At the PET-OMat-S (machine-learned potential) level, Ag2HgBr2I2 (space group No. 1) shows a volume per atom of 37.2 Å^3/atom.
According to r2SCAN meta-GGA, Ga2Al2N3P (space group R3m) (-1% biaxial strain in the (0001) plane) has a volume per atom of 12.6 Å^3/atom.
According to DFT (PBEsol), YSc2Pd3 (space group No. 123) has a volume per atom of 18.5 Å^3/atom.
According to rVV10, C12H10I2ZnN2O4 (space group No. 2) (remark: doubtful: the cell isn't fully relaxed) has a volume per atom of 12.1 Å^3/atom.
According to rVV10, VW3Se5Te3 (space group P3m1) has a volume per atom of 23.2 Å^3/atom.
At the PET-OMAD-S (machine-learned potential) level, Mg7S2Se2Te3 (space group R3m) (-0.75% biaxial strain in the (11-20) plane) shows a volume per atom of 27.7 Å^3/atom.
At the SevenNet-0 (machine-learned potential) level, Y3C2 (space group R-3m) (-0.8% biaxial strain in the (11-20) plane) shows a volume per atom of 20.6 Å^3/atom.
According to DFT (PBEsol), YAl5B2N8 (space group P3m1) has a volume per atom of 10.1 Å^3/atom.
According to PET-OMAD-S (machine-learned potential), Mg2Cd5STe6 (space group No. 8) has a volume per atom of 32.4 Å^3/atom.
At the r2SCAN meta-GGA level, Ba2CaNbS6 (space group No. 12) (at a pressure of 4 GPa) shows a volume per atom of 24.2 Å^3/atom.
According to MS1, AuSbAs (space group P213) (at 1 GPa) has a volume per atom of 22.0 Å^3/atom.
At the r2SCAN meta-GGA level, CsK3S2 (space group No. 115) shows a volume per atom of 37.0 Å^3/atom.
According to SevenNet-0+D3(BJ) (machine-learned potential), C18H22P2O4 (space group No. 2) has a volume per atom of 9.7 Å^3/atom.
According to SevenNet-l3i5 (machine-learned potential), SrCaAsN (space group No. 63) has a volume per atom of 22.2 Å^3/atom.
According to rev-vdW-DF2, CsCl-type PdIn has a volume per atom of 17.9 Å^3/atom.
According to DFT (PBEsol), CoPdAu2In (space group No. 156) (-1% uniaxial strain parallel to [0001]) has a volume per atom of 17.5 Å^3/atom.
At the r2SCAN meta-GGA level, GaAlBSb3 (space group Cc) (P1 order with 71% unlike pairs) shows a volume per atom of 25.0 Å^3/atom.
At the CHGNet 0.3.0 (machine-learned potential) level, Sr3SnHf2O9 (space group No. 123) (at a pressure of 1.5 GPa) shows a volume per atom of 14.0 Å^3/atom.
At the HSE12s+SOC level, Nb2V2C3 (space group No. 12) shows a volume per atom of 11.1 Å^3/atom.
At the PET-OMat-S (machine-learned potential) level, Y5CuIn4 (space group P4/mmm) shows a volume per atom of 25.5 Å^3/atom.
At the r2SCAN meta-GGA level, MgScAl6 (space group No. 123) shows a volume per atom of 17.2 Å^3/atom.
According to r2SCAN meta-GGA, Sr7In3O2 (space group No. 65) has a volume per atom of 28.7 Å^3/atom.
According to DFT (PBEsol), Hf2MnPt9 (space group No. 123) (ferromagnetic configuration) has a volume per atom of 15.4 Å^3/atom.
According to DFT-LDA, B4SbAs3 (space group P-43m) has a volume per atom of 14.3 Å^3/atom.